With r²SCAN, we obtain for Rb2NiMn2O6 (C2/m) an energy of formation of -1.8 eV/atom.
With r2SCAN+U, we obtain for RuVO<sub>4</sub> (I4<sub>1</sub>md, tetragonal) a spin polarisation of a current along its best direction of 0.0 %, a largest altermagnetic splitting of 0.00 eV, a mean altermagnetic splitting of 0.000 eV and a lead of the best altermagnetic order over the best other of -7.1 meV per magnetic atom.